Calculated properties

LaSc2InN4 (I4/mmm) by PBEsol → calculated band gap 0.00 eV
SrMgPtGe2 (I-4m2), ε_biax = +2.25% in the (001) plane, all other strains zero by LDA → calculated band gap 0.00 eV
ordered Mg0.5Cd0.5S (P-4m2), -2.4% equibiaxial strain in (001) by HSE06 → calculated band gap 3.01 eV
CsGaPH (P3m1) by SOGGA11-X → calculated band gap 3.80 eV
Sn6Se5Te (C2/m) by mTASK (remark: doubtful: so small a gap may close between the k-points) → calculated band gap 0.08 eV
In2Ga2BAs5 (I-4m2), uniaxial strain ε = +4.5% along [110] by PBEsol+D3(BJ) → calculated band gap 0.00 eV
Sr3Ti2ZrO9 (P-3m1), -2.4% equibiaxial strain in (0001) by HSE06 → calculated band gap 3.70 eV
Cs2NaScH6 (Fm-3m) by DD-RSH-CAM → calculated band gap 5.94 eV
Ba2CdAl2O6 (C2/m) by HSE06 → calculated band gap 3.61 eV
MgZn2STe2 (Imm2) by optB88-vdW → calculated band gap 1.10 eV
Ti2AuAgAl2 (P-6m2) by PBEsol+SOC → calculated band gap 0.00 eV
ordered Sn0.5Ge0.5O2 (I-4m2), at a pressure of 5 GPa by LAK → calculated band gap 2.57 eV
Ca4BiTe2Cl (I4/mmm) by HSE06 → calculated band gap 1.82 eV
CuSi2 (P4/mmm) by HSE06 → calculated band gap 0.00 eV
V3Mo2Rh (P4/mmm), using the Ta3Mo2Rh cell parameters by HSEsol+SOC → calculated band gap 0.00 eV
BeGaAlSe4 (I-4) by HSE06 → calculated band gap 2.78 eV